Calculated properties

rhombohedral CuCo (#166), -1.5% axial strain in the [11-20] direction | MEAM (force field) | energy relative to the unstrained cell 1.737 meV/atom | uniaxial stress, positive in tension -3.264 GPa
rhombohedral InScN<sub>2</sub> (#166), -0.8% axial strain in the [0001] direction | GGA-PBEsol | energy relative to the unstrained cell 0.810 meV/atom | uniaxial stress, positive in tension -2.529 GPa
molybdenum disulphide, 2D sheet, in-plane ε<sub>xx</sub> = ε<sub>yy</sub> = +1% | GGA-PBE | energy relative to the unstrained cell 2.343 meV/atom | mean in-plane stress, positive in tension 1.372 N/m
SnSi2 (I-4m2), -0.75% biaxial strain in the (001) plane | LDA | energy relative to the unstrained cell 1.129 meV/atom | mean in-plane stress, positive in tension -1.027 GPa